DFT results

monoclinic NiAsS3 (C2/m), in the NiPS3 lattice by DFT (LDA) → computed energy band gap 0.00 eV